First-principles data

calcite-type GaBO3 (R-3c), +3% biaxial strain in the (10-10) plane, other dimensions held by r2SCAN => average distance from each atom to its closest neighbor 1.510 Å, shortest Ga–X distance (X in the first shell) 2.006 Å, longest Ga bond length in the first coordination shell 2.076 Å
FeCoPd (Imm2) by PET-OMat-S (machine-learned potential) => V/N 12.0 A^3/atom
PbSi2N4 (Cc), on the lattice of GeSi2N4 by HSE06@PBE => computed direct gap E<sub>g</sub>,dir 3.108 eV
ordered Cd<sub>0.5</sub>Zn<sub>0.5</sub>S<sub>0.5</sub>Se<sub>0.5</sub> (P3m1), -0.75% equibiaxial strain in (0001) by LDA => minimum optical phonon frequency ω<sub>min</sub> at the Γ point (imaginary modes negative) 44.60 1/cm